DFT results

- PtNi2Sn4 (R-3m): r²SCAN+rVV10 DOS near EF (about ±0.2 eV) 0.320 states/eV per atom
- Si2CGe (Fmm2), (100) surface, 12.2 Å film: LDA conduction band minimum below the vacuum level 4.2 eV
- Ca4Fe4P4CN3 (I4mm): r²SCAN-L ΔEf -0.8 eV atom⁻¹
- ordered BaSe0.6S0.2Te0.2 (Imm2): HSE06 excess enthalpy over a mechanical mixture of Immm Ba5Se4Te and Immm Ba5S4Te 4.914 meV atom⁻¹
- Al6BP7 (R3m), neutral P vacancy (site 4 of 7), 56-atom cell: r²SCAN+rVV10 maximum site-projected spin moment 0.095 μ_B
- Cd3Hg2ZnTe6 (P1), P substituting for Te (P_Te) (site 6 of 6), 1 out of 18: r²SCAN+rVV10 (remark: doubtful) energy of substitution 1.4 eV
- CsGdTe4 (P4/nbm), neutral Gd self-interstitial (Gd_i), pure-element reservoirs, 24-atom supercell: GGA-PBEsol (remark: doubtful) formation energy 0.4 eV
- Y2Ni6B (Fm-3m): vdW-DF3-opt2 (remark: doubtful: the average over energy may be far from the value at the Fermi level itself, and can even change the other way) DOS near EF (about ±0.2 eV) 0.690 states/eV per atom
- BeCdSn4Zn2Te8 (P-1): PET-OMAD-S (machine-learned potential) (remark: doubtful: the cell and its end members may not have kept one structure) excess enthalpy over a mechanical mixture of C2/m CdSn2ZnTe4 and C2/m BeSn2ZnTe4 6.088 meV atom⁻¹
- TiNb3C2As2 (P3m1), Ag substituting for Ti (Ag_Ti), 1 out of 4: r²SCAN+rVV10 energy of substitution 5.3 eV
- disodium chromate(100) surface (I-42m), 11.0 Å thick film: HSE12s (remark: doubtful: it includes the strain energy of another functional's geometry) E_surf 0.3 J/m^2
- Y2AgSn (P4/mmm), Li substituting for Ag (Li_Ag), 1 out of 8: r²SCAN energy of substitution 0.1 eV
- Hf4MoPd (P4/mmm), Ta substituting for Hf (Ta_Hf) (next to 9 Hf, 1 Mo and 4 Pd), 1 out of 16: r²SCAN lattice constant a 3.334 angstrom, lattice parameter c 10.30 angstrom, average of the 14 shortest interatomic distances from the doping site 3.107 angstrom, volumetric strain based on volume per atom -0.914 %
- ScAgSe2(10-10) surface (P-3m1), 6.7 Å thick film: LDA conduction band minimum below the vacuum level 4.5 eV
- Hf2CoNiGe4 (Pm): GGA-PBEsol cell volume per atom 15 Å3/atom
- Ni7Sn (Fm-3m), neutral missing Ni atom (v_Ni) (next to 12 Ni), 32-atom simulation cell: r²SCAN avg. 1NN radial relaxation around the defect (+ outward, − inward) 0.005 angstrom, maximum host-atom displacement Δr_max 0.005 angstrom